{"formula": "AgCdInS3", "sg": "Cm", "case": "(010) surface, 8.1 Å film", "xc": "hybrid DFT (HSE06)", "theoretical band gap [eV]": 2.31}
{"formula": "YAg₂In", "case": "slab model of the (110) surface, approximately 10 Å thick, with Au on the outermost Ag sites", "xc": "HSEsol", "theoretical band gap [eV]": 0.00}
{"formula": "Au₆Cu₇", "sg": "R3̄m", "case": "(101̄1)-oriented surface, slab thickness = 4.2 Å", "xc": "DFT-LDA", "theoretical band gap [eV]": 0.00}
{"formula": "HfO2", "sg": "P42/nmc", "xc": "PBE0@PBE", "theoretical band gap [eV]": 7.29, "lab value": "HfO2 (phase not stated): band gap = 5.68 eV"}
{"formula": "La₂BiTe", "sg": "R3̄m", "xc": "hybrid DFT (HSE06)", "theoretical band gap [eV]": 0.00}
{"formula": "Hf3Ti2S4Se6", "sg": "Cm", "case": "sheet, 2 layers", "xc": "HSE06+D3(BJ)", "theoretical band gap [eV]": 0.83}
{"formula": "Sc₃AlN₄", "sg": "Pmmn", "xc": "DFT (PBEsol)", "theoretical band gap [eV]": 0.24}
{"formula": "Y₄InS₃", "sg": "I4/mmm", "xc": "HSEsol", "theoretical band gap [eV]": 0.00}